Ba$_2$BiCu$_2$S$_5$ (C2/m), (001) slab, Ba-terminated, with CuS beneath by r²SCAN → work function φ 3.79 eV
Ge$_7$Y$_3$ (Cmmm), (110) slab, terminated by a half layer of Ge, with Ge and Ge beneath by r²SCAN → work function φ 4.16 eV
Ti6Ga2O (Fm-3m), (111) surface, ending in Ti3Ga over Ti3Ga by r²SCAN → work function φ 4.30 eV
Al$_{16}$Ru$_7$Ti$_6$ (Fm$\bar{3}$m), (111) slab, terminated by a half layer of Ti, with 3 Al beneath by r²SCAN → work function φ 3.97 eV
C$_4$Sc$_3$ (P4/mnc), (001) slab, C-terminated, with Sc$_5$C$_4$ beneath by r²SCAN → work function φ 4.17 eV
NiPt (R$\bar{3}$m), (01$\bar{1}$2) slab, NiPt-terminated, with NiPt beneath by r²SCAN → work function φ 5.15 eV
orthorhombic perovskite CrO$_3$Yb, (001) slab, terminated by 2 O, with O beneath by r²SCAN → work function φ 4.64 eV
Si$_4$Ti$_5$ (P4$_1$2$_1$2), (110) slab, terminated by a half layer of Ti, with 2 Si beneath by r²SCAN → work function φ 3.62 eV
Th6Mn23-type Fe$_{23}$Zr$_6$ (Fm$\bar{3}$m), (100) slab, terminated by 4 Fe, with 4 Fe and Zr beneath by r²SCAN → work function φ 3.99 eV
Mg$_3$Rh$_4$Ta (Pmmm), (001) slab, MgRh-terminated, with Mg beneath by r²SCAN → work function φ 4.24 eV
SrPd2GaAl (P4/nmm), (100) surface, ending in SrPd2GaAl over SrPd2GaAl by r²SCAN → work function φ 3.68 eV
CHf$_2$In MAX phase, (10$\bar{1}$1) slab, Hf-terminated, with C beneath by r²SCAN → work function φ 3.55 eV
Fe$_6$Ge$_5$ (C2/m), (001) slab, terminated by a half layer of Fe, with 2 Ge beneath by r²SCAN → work function φ 4.41 eV
Ho2Au2Sn (P42/mnm), (101) surface, ending in HoAu over Sn by r²SCAN → work function φ 3.66 eV
AsCrMn (P4/nmm), (100) slab, AsCrMn-terminated, with AsCrMn beneath by r²SCAN → work function φ 4.07 eV
antiperovskite Co$_4$N, (100) slab, terminated by 2 Co, with Co$_2$N beneath by r²SCAN → work function φ 4.71 eV
Al$_2$LaZn$_2$ (I4/mmm), (001) slab, La-terminated, with Zn beneath by r²SCAN → work function φ 2.48 eV
AsGa$_2$Rh$_5$ (Pbam), (010) slab, RhAs-terminated, with Rh beneath by r²SCAN → work function φ 4.59 eV
Ge$_3$SSc$_5$ (P6$_3$/mcm), (0001) slab, terminated by a half layer of Sc$_2$S, with Sc$_3$Ge$_3$ beneath by r²SCAN → work function φ 3.09 eV
Y5Ga3 (P4/ncc), (101) surface, ending in Y over half a plane of Ga, Y and 2 Ga by r²SCAN → work function φ 3.37 eV
Gd$_3$OZn (Pm$\bar{3}$m), (100) slab, GdZn-terminated, with Gd$_2$O beneath by r²SCAN → work function φ 2.63 eV
BaO$_{16}$V$_8$ (P$\bar{1}$), (001) slab, terminated by a half layer of O, with 2 V beneath by r²SCAN → work function φ 4.83 eV
In (Fm$\bar{3}$m), (110) slab, terminated by a half layer of In, with In beneath by r²SCAN → work function φ 3.95 eV; vs experiment: In (phase not stated): work function 4.12 eV (polycrystal or average over low-index faces)
Nb3Au (Pm-3n), (100) surface, ending in Nb2Au over Nb by r²SCAN → work function φ 4.45 eV